DFT results

| Compound | Space group | System | Theory | Result |
|---|---|---|---|---|
| x-dicalcium silicate | - | electrons | HSE06 + spin-orbit coupling | maximum S²σ/τ at 300 K 2.9 ×10¹⁰ W/(m K² s); maximum S²σ/τ at 600 K 8.2 ×10¹⁰ W/(m K² s); maximum S²σ/τ at 900 K 15 ×10¹⁰ W/(m K² s) |
| CuInO(PO4) | No. 62 | for T = 300 K | r2SCAN meta-GGA | upper cut-off frequency enclosing 50% of the integrated spectral thermal conductivity κ(ω) 52 cm^-1; upper cut-off frequency enclosing 90% of the integrated spectral thermal conductivity κ(ω) 143 cm^-1 |